Calculated properties

Compound; Symmetry; System; Method; Remark; Result
an isolated pair of neutral S and La atoms; -; lowest electronic state found, relative to the separate atoms; scalar-relativistic LDA; not checked against measurements; "interaction energy ΔE_int at 0.25 Å 9294.9 eV; interaction energy ΔE_int at 0.3 Å 6126.4 eV; interaction energy ΔE_int at 0.35 Å 4114.8 eV; interaction energy ΔE_int at 0.4 Å 2875.1 eV; interaction energy ΔE_int at 0.45 Å 2083.2 eV; interaction energy ΔE_int at 0.5 Å 1554.6 eV"
(0001)-oriented α-quartz (SiO₂) with 9.7 × 10¹⁴ geminal surface hydroxyls per cm²; -; etch step (*O)2SiF2 + HCl(g) + H2O(g) → (*O)SiClF2 + *OH + H2O(g) (HCl breaking the Si-O back bond, with H2O as the proton's relay), periodic slab with a lateral area of 1.44 nm²; rev-vdW-DF2//r²SCAN+rVV10; "not checked against measurements; a better way to the gas may need less"; E_des of the gaseous product 0.55 eV
the reactant complex of the gas-phase reaction MoF6 + cyclo[NHSiH2NHSiH2] → Mo(cyclo[NSiH2NHSiH2])F5 + HF; -; "singlet; second reactant: a molecular model of a silazane ring of two Si; surface modeled: silicon nitride"; PW6B95-D3(BJ)//ωB97X-D3(BJ); "not checked against measurements; a structure keeps a stray imaginary mode"; relative enthalpy ΔH at 298 K (isolated reactants taken as zero) -39.4 kJ mol⁻¹
non-crystalline In-Ga oxide of metal composition In:Ga = 1:1; -; "O atom (neighbours Ga at 1.86 Å (which has 4 O), Ga at 1.90 Å (4 O), Ga at 1.92 Å (4 O); 2.61 Å from the defect) at an O vacancy (charge 0; the missing O was bonded to 2 In and 1 Ga; nearest metals In at 1.6 Å, In at 1.8 Å, Ga at 2.2 Å, Ga at 3.6 Å and Ga at 3.7 Å), smeared by 1 eV, energy axis anchored to the peak position measured for ZnO"; r²SCAN with a full core hole; "such values missed their lab check; a learned potential made the glass"; "X-ray absorption onset E_onset at the O K edge (0.25 Mb criterion) 533.12 eV; intensity-weighted mean energy of the O K-edge absorption (528–548 eV) 538.49 eV; position of the 1st of 2 absorption peaks at the O K edge 535.3 eV; energy of the 2nd of 2 peaks in the O K-edge XANES 543.4 eV"
diamond cubic Si; Fd3̄m, No. 227; Ta interstitial, charge +2, spin 3/2, about Td symmetry, nucleus: Si with 4 Si at 2.35 to 2.36 Å, 9.73 Å from the atom with the most spin, mean of 12 alike; hybrid DFT (HSE06); "sensitive to the k-mesh; the isotropic part lacks core polarization"; "isotropic HFCC of ²⁹Si -0.90 MHz; anisotropic part b of the silicon-29 hyperfine interaction (where A∥ = a + 2b) -0.10 MHz"
non-crystalline In-Ga oxide of metal composition In:Ga = 2:1; -; "Ga atom (neighbours O at 1.83, 1.83, 1.85 and 1.89 Å; nearest metal Ga at 3.06 Å; 2.13 Å from the defect) at an O vacancy (charge +2; the missing O was bonded to 3 In and 1 Ga; nearest metals In at 2.1 Å, Ga at 2.1 Å, In at 2.4 Å, In at 2.7 Å and Ga at 3.1 Å)"; r²SCAN ΔSCF; "not checked against measurements; a learned potential made the glass; without the cell's charged background, about 0.2 eV higher per unit of positive charge"; Ga 2p core-level shift (CLS) from the mean Ga binding energy in the pristine film 0.52 eV
N adatom on Si-terminated HfSi(210) (lattice parameters b < c < a); -; -; RPBE//rev-vdW-DF2; the same calculation in rev-vdW-DF2 missed its lab check; formation energy ΔEf with respect to gaseous NH₃ and H₂ -0.06 eV
*CH₂CCCHCHC → *CHCCCHCHC + *H on the Ni/Si-terminated NiSi(111) facet; -; -; RPBE//rev-vdW-DF2; -; energy barrier for the surface reaction from the adsorbed initial state 1.48 eV
gas-phase dissociative ionization e⁻ + Al(iPr)Cl2 → AlCl2 + iPr⁺ + 2 e⁻; -; -; B2GP-PLYP-D3(BJ)//ωB97X-D3(BJ); not checked against measurements; thermodynamic threshold (T = 0 K) 10.40 eV
pair of neutral Al and Nb atoms in vacuum; -; lowest-energy electronic solution found, head-on encounter, energy as ECM; scalar-relativistic r²SCAN; not checked against measurements; "closest-approach distance at 1 eV 1.914 Å; closest-approach distance at 3 eV 1.777 Å; closest-approach distance at 10 eV 1.542 Å; closest-approach distance at 30 eV 1.291 Å; closest-approach distance at 100 eV 1.011 Å; closest-approach distance at 300 eV 0.740 Å"
W(N(CH₃)₂) adspecies on (110)-oriented W; -; -; RPBE//rev-vdW-DF2; the same calculation in rev-vdW-DF2 missed its lab check; E_f (vs. W(s), CH₄(g), NH₃(g), H₂(g)) 3.03 eV
w-AlN(0001) capacitor (Nb(110) electrodes, shorted, V = 0); -; 8 cation planes thick, bcc Nb strained to fit the film, abrupt single-domain model, at the interface that the polarization points toward; r²SCAN+rVV10; not checked against measurements; "distance between the film's outermost cation plane and the first electrode plane 2.53 Å; electrode rumpling (first atomic layer) 0.28 Å; net Bader charge on the half of the electrode adjacent to the interface -0.01 e/nm²; mean Bader charge q_Bader of the film's outermost N -2.41 e; greatest out-of-plane protrusion of the film's N atoms past its interfacial cation layer -0.61 Å"
hydroxylated α-Al2O3(0001), with 15.3 bridging OH per nm²; -; "band of the bend of OH bonded to two Al (the 3rd highest in wavenumber of 5 such; 4 modes per cell) at the reacting site after the step O-H* + MoCl5 → O-MoCl4* + HCl, 1.4 nm² cell"; DFT (PBEsol); "such values missed their lab check in r2SCAN+rVV10; the product may have lower forms"; ω_harm (intensity-weighted mean) 859 cm⁻¹
gaseous CoH(CO)4; -; name: tetracarbonylhydridocobalt; ωB97M-V//ωB97X-D3(BJ); -; "Co(3d) character of the hole left by vertical ionisation 66 %; C(2p) character of the hole left by vertical ionisation 15 %; O(2p) character of the hole left by vertical ionisation 11 %; C(2s) character of the hole left by vertical ionisation 5 %; √⟨r²⟩ of the orbital emptied upon vertical ionization 1.4 Å"
*CH₃CH(CH₂)NC(CH₃)N → *CH₃C(N)NCH(CH₂)CH₂ + *H on the Al/Co-terminated CoAl(110) facet; -; -; r²SCAN+rVV10//rev-vdW-DF2; "not checked against measurements; the slab's lower magnetic state isn't used"; surface reaction energy ΔE, each adsorbate in its own cell -0.13 eV
the reaction Si2H6* → 2 SiH3* on Si-terminated hexagonal MoSi2(10-11); -; -; r²SCAN+rVV10//rev-vdW-DF2; not checked against measurements; surface reaction energy ΔE, each adsorbate in its own cell -1.61 eV
the reaction CHCC* → CCC* + H* on Si-terminated NbSi2(10-12); -; -; r²SCAN+rVV10//rev-vdW-DF2; "not checked against measurements; the surface itself rearranges"; surface reaction energy ΔE, each adsorbate in its own cell 0.16 eV
a-InGaZnO₄ (cooling rate 3 K/ps); -; "Ga atom (bonded to 4 O; 3.38 Å from the defect) at interstitial H (charge -1; as a hydroxyl; nearest metals Ga at 2.4 Å, Zn at 2.5 Å, Zn at 2.6 Å, In at 2.7 Å and In at 2.8 Å)"; LAK on r²SCAN geometries; "such values missed their lab check; a learned potential made the glass; metals trap two of the electrons, and in HSE06 such forms are almost never as stable as charge +1; includes a lasting rearrangement of the glass; the sign means little, as η is near 1"; ⁷¹Ga quadrupole coupling constant (C_Q) -19.1 MHz
CaAuBi; F-43m; r2SCAN structure; r²SCAN+SOC; without dispersion, so weakly bound layers or chains may lie too far apart; ρ₀λ product (constant mean free path approximation) 88.8 ×10⁻¹⁶ Ω m²
clean (110) surface of NiAl; -; C atom (bonded to H, O and 2 C) of intact adsorbed iPrOH, areal coverage of 1.08 per square nanometer; RPBE ΔSCF on r²SCAN+rVV10 geometries; "its lab check passed, but had no case like this; the hole is probably overscreened in this small cell"; binding energy Eb of the carbon 1s level with respect to the Fermi energy after calibration to one experimental line 286.86 eV
the aqueous oxidation of the Ge-Ge bond of GeH2(OH)-GeH3 (a cluster model of germanium) by H2O2; -; 3 further explicit waters, etchant at 1 mol/L, an alternative to the lowest path found, one-step oxidation; PBE0-D3(BJ)/SMD//B3LYP-D4; "this method missed its lab check; ωB97M-V's barriers for Ge and SiGe are far above those from measured etch rates"; activation free energy at 25 °C (largest rise from the reactants or any earlier minimum) 143.7 kJ mol⁻¹
gas-phase reaction [MoCl5]2 → 2 MoCl5; -; -; CCSD(T)//PBE0-D3(BJ); "not checked against measurements; a ground state's spin is unsure"; reaction enthalpy for dissociation at 298 K 63.7 kJ mol⁻¹
Cl-covered Cu(100) (1.0 Cl atoms per nm² on the terrace); -; etch step *CuCl + *Cl → CuCl2(g) (the Cu is an adatom, and takes Cl from the terrace), lateral cell area of 1.01 nm²; r²SCAN+rVV10; "not checked against measurements; the open-shell product is less sure"; "reaction energy to the separated products 3.84 eV; energy to desorb the gaseous product 3.79 eV"
Br⁻ formation from gaseous SiHF₂Br by electron-induced ion-pair dissociation, leaving SiHF₂⁺; -; -; PBE0-D3(BJ)//ωB97X-D3(BJ); not checked against measurements; thermodynamic threshold (T = 0 K) 9.39 eV
AlCl₃/β-Si₃N₄(0001) with 6.0 Cl nm⁻² and 6.0 NH nm⁻²; -; coverage 0.67 × 10¹⁴ cm⁻², molecular state; RPA@PBEsol//r²SCAN+rVV10; "not checked against measurements; counts from the monomer, though the vapour can be largely dimers"; ΔE_ads (negative means binding) -0.36 eV
MoO(NH)Cl adsorbed on Mo/N-terminated β-Mo2N(001); -; -; rev-vdW-DF2; -; "d_min(Mo_ads-Mo_surf) 2.75 Å; shortest interfacial Cl–Mo bond, adsorbate Cl to surface Mo 2.54 Å; shortest interfacial N–Mo bond, adsorbate N to surface Mo 2.01 Å; shortest interfacial O–Mo bond, adsorbate O to surface Mo 2.05 Å; Mo–Cl bond distance in the adsorbate 2.44 Å; Mo–N bond distance in the adsorbate 1.88 Å"
gas-phase dissociative ionization e⁻ + GeCpCl3 → GeCl3⁺ + Cp + 2 e⁻; -; -; ωB97M-V//ωB97X-D3(BJ); not checked against measurements; thermodynamic threshold (T = 0 K) 11.03 eV
bare Ge₀.₈₇₅Sn₀.₁₂₅(001)-2×1 surface, epitaxially strained to germanium (−1.9%); -; reaction Si2H6(g) → Si2H5* + H* (dissociative adsorption) at the two atoms of one dimer (bare Ge and bare Ge), 2.56 nm² slab cell; RPBE//r²SCAN+rVV10; "r2SCAN+rVV10 missed its lab check on barriers; one random arrangement of the alloy"; "Ea from the adsorbed state 0.49 eV; TS energy vs. separated reactants 0.78 eV; activation energy of the reverse reaction 1.43 eV; max(Ej − Ei) over all states i and later states j of the reaction path 0.78 eV"
amorphous HfO₂ surface with an OH density of 6.7 nm⁻²; -; reaction SiPh(OMe)3 → SiPh(OMe)2* + OMe* (SiPh(OMe)3 = trimethoxy(phenyl)silane), lateral cell area: 1.19 nm²; HSE06-D3(BJ)//r²SCAN+rVV10; "not checked against measurements; one patch of a glass that a learned potential made; other bonds change too"; ΔE_rxn (separated reactants → adsorbed products) -1.81 eV
O₂CH⁻ + GeCl₃ fragmentation channel in DEA to gaseous GeCl₃(O₂CH); -; -; B2GP-PLYP-D3(BJ)//ωB97X-D3(BJ); not checked against measurements; thermodynamic threshold (T = 0 K) 0.39 eV
dissociation of SnCl₂(C₂H₄) into SnCl(C₂H₄) and Cl in the gas phase; -; -; CCSD(T)//ωB97X-D3(BJ); not checked against measurements; D_0 3.75 eV
amorphous Ta₂O₅ surface with an OH density of 4.7 nm⁻²; -; "reaction O-H* + Ru(EtCp)2 → O-Ru(EtCp)* + EtCpH (Ru(EtCp)2 = bis(ethylcyclopentadienyl)ruthenium) at a full inhibitor layer of ethanol (bound by EtOH + OH* → C2H5O* + H2O; 4.7 per nm²), less one molecule per cell,, in-plane cell area 1.27 nm², pressure of the gas 10 Pa"; transition-state theory on ωB97M-V//r²SCAN+rVV10; "not checked against measurements; from a constrained structure, not a true saddle; one patch of a glass that a learned potential made; the slab has a lower form; with estimated vibrations"; "Arrhenius activation energy Ea with the adsorbed state as initial state, T = 250 °C 1.90 eV; log10 of the forward rate constant from the adsorbed state (s⁻¹) at 250 °C -6.3; lg(k_rev/s⁻¹), T = 250 °C 9.8; log10 of the fraction of impinging molecules that react at 250 °C -16.1"